Compound  Symmetry  System  Functional  Mean transverse strain ε_trans [%]
HfZr2TiO8  I-4  uniaxial strain ε = +2% along [001]  PBEsol  -0.318
Li5NCl2  R-3m  +0.75% uniaxial strain along [1-100]  r²SCAN  -0.152
SnSiGe2  P3m1  +3% uniaxial strain along [11-20]  LDA  -0.677
VSnS4  P-3m1  uniaxial strain ε = -0.5% along [1-100]  PBE+D3(BJ)  0.151
SnPt2Se6  P-3m1  -2.4% uniaxial strain along [1-100]  PBE+D3(BJ)  1.054
Li2TaNbO6  R-3  uniaxial strain ε = +2.4% along [0001]  LDA  -0.762
Cs2SrV4O12  P4/mmm  uniaxial strain ε = +1.5% along [001]  r²SCAN  -0.364
CdMnTe2  P-3m1  uniaxial strain ε = -1% along [0001]  LDA  0.434
KNa3In2Al2  P-4m2  uniaxial strain ε = +1% along [110]  PBEsol  -0.262
Na6SbBi  P-6m2  uniaxial strain ε = +0.5% along [1-100]  PBE  -0.112
InGaAl2O6  R3  uniaxial strain ε = +2.4% along [0001]  PBEsol  -0.453
Hf2InC MAX phase  P63/mmc  +2.4% uniaxial strain along [1-100]  PBE  -0.452